| Formula | Case | Functional | Remark | Result |
|---|---|---|---|---|
| amorphous HfO$_{2}$ with 6.7 OH/nm² | reaction O-H* + Hf(NMe2)4 → O-Hf(NMe2)3* + HNMe2 (Hf(NMe2)4 = tetrakis(dimethylamido)hafnium) at a full inhibitor layer of butanoic acid (bound by nPrCOOH + OH* → C4H7O2* + H2O; 5.0 per nm²), in-plane cell area 1.19 nm², pressure of the gas 10 Pa | transition-state theory on r²SCAN+rVV10 | not checked against measurements; from a constrained structure, not a true saddle; one patch of a glass that a learned potential made; with estimated vibrations | log10 of the prefactor of the reaction from the adsorbed state in s⁻¹ (250 °C) 9.9; log10 of the rate constant of the reaction from the adsorbed state in s⁻¹ (250 °C) -43.7 |
| amorphous Si$_{3}$N$_{4}$ surface with 4.3 NH$_{2}$ nm⁻² and 4.3 NH nm⁻² | reaction [C2H4S2]H* + Ru(EtCp)2 → [C2H4S2]Ru(EtCp)* + EtCpH (Ru(EtCp)2 = bis(ethylcyclopentadienyl)ruthenium) at a full inhibitor layer of 1,2-ethanedithiol (bound by ethanedithiol + NH2* → C2H5S2* + NH3; 3.4 per nm²), surface cell area 1.16 nm² | HSE06-D3(BJ)//r²SCAN+rVV10 | not checked against measurements; its edge-sharing tetrahedra may be unusually reactive; one patch of a glass that a learned potential made; the reference layer relaxed to a lower form; the slab has a lower form | transition-state energy (relative to the separated reactants) 1.06 eV; reaction energy (from the separated reactants to the adsorbed products) 0.01 eV; reaction energy (from the separated reactants to the separated products) 0.47 eV |
| bare (110) face of tungsten | reaction HfCp2Cl2 → C10H9Cl2Hf* + H* (by C-H scission; HfCp2Cl2 = dichlorobis(cyclopentadienyl)hafnium) at a full inhibitor layer of butanethiol (bound by BuSH → C4H9S* + ½ H2; 6.1 per nm²), less one molecule per cell,, in-plane cell area 1.48 nm², pressure of the gas 10 Pa | transition-state theory on optB88-vdW//r²SCAN+rVV10 | not checked against measurements; assumes that the H is carried off; the inhibitors move aside, over an unknown barrier; the reference layer relaxed to a lower form; with estimated vibrations | log10 of the net rate per site in s⁻¹, ignoring competing reactions (150 °C) -25.0; log10 of the net rate per site in s⁻¹, ignoring competing reactions (250 °C) -20.6; log10 of the net rate per site in s⁻¹, ignoring competing reactions (350 °C) -17.6 |
| NH$_{2}$-terminated α-cristobalite SiO$_{2}$(101) (4.9 NH$_{2}$/nm²) | methoxo(methyl)bis(methylcyclopentadienyl)hafnium adsorbed, surface cell area 1.63 nm² | r²SCAN+rVV10 | not checked against measurements; the slab has a lower form; the surface is metastable, as it has a lower form | molecular adsorption energy (negative if bound) -0.96 eV |
| bare Ru(0001) | tricarbonyl(trimethylenemethane)ruthenium adsorbed on a full inhibitor layer of 1,3-diisopropylimidazol-2-ylidene (bound by IiPr → C9H15N2* + ½ H2; 1.9 per nm²), less one molecule per cell,, 1.57 nm² cell, gas at 10 Pa | transition-state theory on optB88-vdW//r²SCAN+rVV10 | not checked against measurements; with estimated vibrations | log10 of the equilibrium fractional coverage by the intact molecule, ignoring reactions (250 °C) 0.0 |
| bare Cu(111) | reaction Al(iBu)3 → AlC8H18* + C4H8* + H* (in which further bonds part too; Al(iBu)3 = triisobutylaluminium), 1.48 nm² cell | RPBE//r²SCAN+rVV10 | not checked against measurements; other bonds change too | reaction energy (from the separated reactants to the adsorbed products, with the surface annealed) 0.82 eV |
| amorphous Al$_{2}$O$_{3}$ with 7.2 OH/nm² | reaction O-H* + SiCl4 → O-SiCl3* + HCl, surface cell area 1.11 nm² | HSE06-D3(BJ)//r²SCAN+rVV10 | r2SCAN+rVV10 missed its lab check on barriers; a lower path may exist; an adduct forms first, over the path's highest saddle; one patch of a glass that a learned potential made; the slab has a lower form | transition-state energy of an earlier step on adsorption (relative to the separated reactants) -0.57 eV |
| bare TiN(100) | H2 adsorbed on a full inhibitor layer of 1-hexyne (bound by BuCCH → C6H9* + ½ H2; 5.6 per nm²), 1.78 nm² cell | r²SCAN+rVV10 | - | change in the cell's dipole moment on adsorption (positive if its positive end points outward) 0.04 e Å; change in work function on adsorption -0.04 eV; zero-point correction to the adsorption energy 0.14 eV; harmonic entropy of adsorption (250 °C, 1 bar) -110 J/(mol K) |
| bare Mo(110) | (cyclopentadienyl)indium adsorbed on a full inhibitor layer of (dimethylamino)trimethylsilane (bound by SiMe3(NMe2) → SiC5H14N* + ½ H2; 2.0 per nm²), 1.54 nm² cell | transition-state theory on r²SCAN+rVV10 | not checked against measurements; it binds more strongly between the inhibitors; rates may be too high at low temperature; with estimated vibrations | log10 of the rate constant of molecular desorption in s⁻¹ (150 °C) 12.4 |
| bare Pnma-NiSi(010) (b < a, c) | MoO2Cl2 adsorbed on a full inhibitor layer of butanethiol (bound by BuSH → C4H9S* + H*; 4.4 per nm²), less one molecule per cell,, in-plane cell area 1.13 nm², pressure of the gas 10 Pa | transition-state theory on optB88-vdW//r²SCAN+rVV10 | not checked against measurements; it binds more strongly between the inhibitors; the reference layer relaxed to a lower form; the slab has a lower form; with estimated vibrations | log10 of the equilibrium fractional coverage by the intact molecule, ignoring reactions (400 °C) -7.8 |
| native-oxide model for ruthenium consisting of a disordered RuO$_{2}$ layer on Ru(0001) with 3.8 OH per square nanometre | reaction Ru(chd)(CO)3 → Ru(CO)3* + chd* (Ru(chd)(CO)3 = tricarbonyl(1,3-cyclohexadiene)ruthenium), in-plane cell area 1.57 nm², pressure of the gas 10 Pa | transition-state theory on optB88-vdW//r²SCAN+rVV10 | r2SCAN+rVV10 missed its lab check on sticking probabilities; a by-product's leaving isn't counted; a lower, reacted state exists; its electronic state is in doubt; one patch of a glass that a learned potential made; the product can fall back, so it assumes a further step that takes 1 s; the saddle may be that of another motion; with estimated vibrations | log10 of the net rate per site in s⁻¹, ignoring competing reactions (150 °C) -8.6; log10 of the net rate per site in s⁻¹, ignoring competing reactions (250 °C) -8.1; log10 of the net rate per site in s⁻¹, ignoring competing reactions (350 °C) -9.3; log10 of the net rate per site in s⁻¹, ignoring competing reactions (450 °C) -10.2 |